Crystal & Space group & Case & Theory & Remark & Result & measured \\
\hline
Hf3MoC3N & Amm2 & - & r2SCAN & - & a-axis lattice constant 3.191 Å; lattice parameter b 6.397 Å; unit-cell edge length c 9.146 Å; density ρ 12.12 g/cc; mean NN distance 2.220 Å; average distance from Mo to its 6 nearest neighbors 2.252 Å & - \\
Mo2GaC MAX phase & - & substitutional vanadium on the Mo site, 1/16 substitution & rMS-RPBEl & doubtful: it includes the strain energy of another functional's geometry & substitution energy E_sub -0.94 eV & - \\
ordered Hf0.25Zr0.5Ti0.25Te2 & P2/m & - & r²SCAN+SOC & doubtful: it includes the strain energy of another functional's geometry & E_f -0.97 eV/atom & - \\
CsAuTe2Se & C2/c & neutral Cs vacancy defect, relative to the pure elements, supercell of 40 atoms & WC & doubtful: it includes the strain energy of another functional's geometry & E_f 3.42 eV & - \\
NaAg2Tl3S6 (sodium silver thallium sulfide) & C2/m & - & PET-MAD-S 1.6 (machine-learned potential) & - & Voigt–Reuss–Hill shear modulus 13.95 GPa; VRH-averaged elastic modulus E 38.57 GPa; highest Γ-point phonon frequency of the simulation cell 255.4 cm^-1; ΔE_mix vs. R-3m AgTlS2 and R-3m NaTlS2 6.652 meV atom⁻¹; polycrystalline Poisson's ratio ν (Hill average) 0.382; polycrystalline longitudinal sound velocity 3.283 km s⁻¹ & - \\
YGaSe2 (yttrium gallium selenide) & R-3m & - & BEEF-vdW & - & hole eff. mass (directional harmonic avg.) 0.225 m₀ & - \\
Ga2Al3As3Sb2 & Imm2 & (100) surface, 8.3 Å film & r2SCAN & - & surface energy σ 0.68 J/m² & - \\
Pt-Pd-Au compound PtPd2Au & R-3m & (10-10) surface plane, slab thickness = 8.0 Å & HSE12s & - & computed E_g 0.00 eV & - \\
LaTeO4F & C2/m & - & r²SCAN+D3(BJ)-ATM & - & conduction-band effective mass 0.90 m₀ & - \\
Y3Ag2Al & P-3m1 & (10-10) surface, 17.5 Å film & PBEsol & - & electronic DOS in a window of about ±0.2 eV centered on the Fermi energy 0.801 states/eV per atom & - \\
Sc-Ir-Cu compound Sc2IrCu & P4/mmm & neutral Cu vacancy defect, cell size N_atoms = 32 & PBEsol & - & electronic DOS in a window of about ±0.4 eV centered on the Fermi energy 0.621 states/eV per atom & - \\
NbPd5Ag2 & I4/mmm & In substituting for Pd (next to 4 Ag, 2 Nb and 6 Pd), 1 in 20 & PBEsol & doubtful: it relaxed to a cell whose proportions differ from the given one's by over 8% & substitution energy E_sub -0.09 eV & - \\
Al2V2O7 (aluminum vanadium oxide) & C2/c & (001) surface plane, slab thickness = 9.7 Å & r²SCAN+D3(BJ)-ATM & - & total magnetic moment per atom 0.18 Bohr magnetons per atom & - \\
PtNi3O6 & R3 & - & r2SCAN & - & maximum site-projected spin moment 1.606 μB & - \\
Sn2GeSiO8 & Imm2 & - & HSEsol & - & conduction-band effective mass 0.27 m₀ & - \\
TiSi3C4 & Amm2 & Hf substituting for Ti, 1 in 6 & SevenNet-0 (machine-learned potential) & - & substitution energy E_sub 0.40 eV & - \\
LaRuFeSi2 (lanthanum ruthenium iron silicide) & I-4m2 & (100) surface plane, slab thickness = 4.1 Å & PBEsol & - & electronic DOS in a window of about ±0.2 eV centered on the Fermi energy 0.733 states/eV per atom; spin polarization ratio near the Fermi energy -26.68 %; maximum site-projected spin moment 1.541 μB & - \\
HfZr3NbN5 (hafnium zirconium niobium nitride) & I4mm & neutral Nb-on-Hf antisite, cell size N_atoms = 50 & r2SCAN & doubtful: the cells may differ in a second way, such as a distortion that only some of them made, so their differences needn't come from the stated change & electronic DOS in a window of about ±0.4 eV centered on the Fermi energy 0.320 states/eV per atom & - \\
Ti-Cu-In-Pb compound Ti6Cu4InPb5 & Amm2 & - & r²SCAN+rVV10 & - & electronic DOS in a window of about ±0.4 eV centered on the Fermi energy 0.721 states/eV per atom & - \\
CdHgZn2Se4 & Pm & - & PET-MAD-S 1.6 (machine-learned potential) & - & Voigt–Reuss–Hill shear modulus 19.74 GPa; VRH-averaged elastic modulus E 52.63 GPa; highest Γ-point phonon frequency of the simulation cell 209.0 cm^-1; polycrystalline Poisson's ratio ν (Hill average) 0.333; polycrystalline longitudinal sound velocity 3.597 km s⁻¹; transverse acoustic velocity v_T in polycrystalline form 1.801 km s⁻¹ & - \\
zirconium(IV) nitride & R-3m & - & HSE06 & - & computed E_g 1.98 eV & Zr3N4 (cubic (c-Zr3N4), I-43d): band gap 1.6 eV \\
MoGaO3 (molybdenum gallium oxide) & C2/c & (001) surface plane, slab thickness = 7.8 Å & r²SCAN+D3(BJ)-ATM & not the ground state; doubtful: the run may have ended in a false, metastable or unconverged electronic or spin state & total magnetic moment per atom 0.40 Bohr magnetons per atom & - \\
ordered AlAs0.6Sb0.4 & R3m & - & PET-MAD-S 1.6 (machine-learned potential) & - & lowest ω_opt(Γ) (< 0 if imaginary) 41.82 cm^-1 & - \\
La2YLuO6 (lanthanum yttrium lutetium oxide) & R3 & - & OFR2 & - & conduction-band effective mass 0.59 m₀ & - \\
Mg-Sc-Ir compound MgSc2Ir & - & (110)-oriented slab, thickness: approx. 9 Å, indexing: ordered cell & HISS & - & electronic DOS in a window of about ±0.2 eV centered on the Fermi energy 0.580 states/eV per atom & - \\
Ca-Ru-Sn compound CaRuSn & P4/nmm & (100) surface plane, slab thickness = 6.8 Å & HSE06 & - & computed E_g 0.00 eV & - \\
Mn4CrSe8 (manganese chromium selenide) & R-3m & neutral Se vacancy defect (4-fold site), cell size N_atoms = 26 & BEEF-vdW & - & electronic DOS in a window of about ±0.4 eV centered on the Fermi energy 0.596 states/eV per atom; spin polarization ratio near the Fermi energy -21.03 %; total spin magnetic moment of the cell 34.33 μB; maximum site-projected spin moment 3.954 μB & - \\
Ag-Zn compound Ag4Zn & C2/m & substitutional In on the Zn site, 1/7 substitution & vdW-DF2 & - & electronic DOS in a window of about ±0.4 eV centered on the Fermi energy 0.265 states/eV per atom & - \\
Mg2CdZn3S6 (magnesium cadmium zinc sulfide) & Cm & neutral Cd-on-Mg antisite (site 2 of 2), cell size N_atoms = 24 & HSE06 & - & avg. 1NN radial relaxation around the defect (+ outward, − inward) 0.076 Å; maximum host-atom displacement 0.085 Å & - \\
Pb2SnSSe2 & P-3m1 & (11-20) surface, 6.3 Å film & r2SCAN & - & surface energy σ 0.55 J/m² & - \\
ordered Cd0.25Zn0.75S0.75Se0.25 & Cm & neutral S-on-Se antisite, cell size N_atoms = 32 & HSE06 & - & avg. 1NN radial relaxation around the defect (+ outward, − inward) -0.076 Å; maximum host-atom displacement 0.100 Å & - \\
Ca4GeSe5 & I4 & - & HSE06 & - & volume per atom 25.8 Å3/atom & - \\